DFT results

| Compound | Space group | Case | Method | Remark | Result |
|---|---|---|---|---|---|
| Fe2NiTa | P4/mmm, No. 123 | 2.5 GPa | LDA+SOC | - | mean density of states in a window of roughly ±0.2 eV centred on EF 0.973 states/eV per atom; max. atomic spin moment ms 1.365 μB; largest magnitude of the atomic orbital moment μL 0.046 μB |
| CaCd3 | Pm-3m | - | PBEsol+D3(BJ) | - | mean density of states in a window of roughly ±0.2 eV centred on EF 0.564 states/eV per atom; mean Fermi speed 8.007 10⁵ m/s |
| Se3TaTeW | P3m1, No. 156 | -1.5% isotropic strain within the (0001) plane | TASK | - | mean density of states in a window of roughly ±0.2 eV centred on EF 0.489 states/eV per atom |
| Hf2S | P63/mmc, No. 194 | -1.2% isotropic strain within the (10-10) plane | mBEEF | doubtful | mean density of states in a window of roughly ±0.2 eV centred on EF 0.400 states/eV per atom |